Calculated properties

[r2SCAN+U] TlPuO3 (Fd-3m): net magnetization = 0.60 μB per atom